crystal & symmetry & system & functional & remark & net p spin on the atom (in its PAW sphere) [electrons] \\
\hline
monoclinic HfO2 & P21/c & interstitial Mo, charge -1, spin 1/2, about C1 symmetry, nucleus: O with 4 Hf at 2.16 to 2.25 Å, 3.04 Å from the atom with the most spin & DFT-HSE06 & - & 0.019 \\
alpha-quartz silicon dioxide & P3$_2$21, no. 154 & fluorine at the oxygen position complexed with fluorine at the oxygen position (F$_{O}$–F$_{O}$), charge +1, spin 1/2, about C1 symmetry, nucleus: O with 2 Si at 1.60 to 1.63 Å, 1.6 Å from the atom with the most spin & DFT-HSE06 & this charge is never the stable one & 0.021 \\
beta-silicon nitride & P6$_3$/m, no. 176 & gold at the silicon position (Au$_{Si}$), charge 0, spin 1/2, about C1 symmetry, nucleus: N with 3 Si at 1.78 to 1.81 Å, 3.15 Å from the atom with the most spin & DFT-HSE06 & the ground state is unsure & 0.015 \\
α-Al2O3 & R-3c & interstitial N, charge +1, spin 1, about C1 symmetry, nucleus: O with 4 Al at 1.85 to 2.00 Å, 2.34 Å from the atom with the most spin & DFT-HSE06 & a lower, rearranged state exists; the ground state is unsure & 0.037 \\